4H-SiC (space group P63mc), C on Si's site next to Mg on Si's site, 4H polytype, charge +1, Cs symmetry, local vibrational mode: the 4th highest of 4, mostly of atoms other than the defect's C, in a phonon gap | r²SCAN (remark: the ground state's spin is unsure) | proportion of the vibrational mode's kinetic energy localised on one carbon atom 1.43 Å from the defect's carbon: 0.28 | squared amplitude of the normalized mass-weighted eigenvector on a nearby C atom (larger value of 2 such atoms): 0.21 | fraction of the mode's kinetic energy on one C atom 1.56 Å from the defect C (larger fraction of 2 such atoms): 0.07 | fractional contribution to the mode kinetic energy from the lesser contributor of 2 carbon atoms 1.56 Å from the defect's carbon: 0.04 | fraction of the mode's kinetic energy on a nearby Mg atom: 0.03 | fractional contribution of a nearby carbon atom to the kinetic energy of the mode (lesser of 2 such contributions): 0.03
A-lanthana, pair made of a Si dopant on a La site and a Zr dopant on a La site, charge +2, C1 but nearly Cs symmetry, local vibrational mode: the 2nd highest of 4 found about its light atoms | r²SCAN | kinetic energy distribution (KED) fraction for the Si atom in the defect: 0.45 | KE(O)/KE(mode) for O at 1.67 Å from defect Si (higher ratio of 2 such atoms): 0.23 | mode kinetic energy fraction on O at 1.66 Å from the defect's Si: 0.22 | fraction of the mode's kinetic energy on an O atom 1.67 Å from the defect's Si (smaller fraction of 2 such atoms): 0.08 | tilt of the defect Si atom's oscillation direction away from the c-axis: 71 degrees
zinc-blende gallium(III) arsenide, pair made of a Be dopant on a Ga site and an interstitial Li atom, charge 0, C3v symmetry, local vibrational mode: the 2nd highest of 4, 2-fold degenerate | r²SCAN (remark: may depend on the cell's size and k-points) | kinetic energy distribution (KED) fraction for the Be atom in the defect: 0.86 | kinetic energy distribution (KED) fraction for the Li atom in the defect: 0.06 | kinetic energy distribution (KED) fraction for the most strongly contributing of 3 As atoms located 2.35 Å from the defect Be: 0.02 | mode kinetic energy fraction on As at 2.35 Å from the defect Be atom (2nd highest value among 3 such neighbors): 0.02 | proportion of the vibrational mode's kinetic energy carried by an As neighbour 2.35 Å away from the Be of the defect (3rd greatest share of 3 such neighbours): 0.02
sphalerite-type cadmium telluride, pair made of an As dopant on a Te site and a P dopant on a Te site, charge +2, C1 symmetry, local vibrational mode: the highest of 5 found about its light atoms, mainly a stretch of As-P | r²SCAN (remark: the defect has a further local mode, which wasn't calculated) | kinetic energy distribution (KED) fraction for the P atom in the defect: 0.72 | mode kinetic energy fraction on As at 2.33 Å from the defect's P: 0.27 | displacement angle θ relative to ⟨111⟩ (defect P): 18 degrees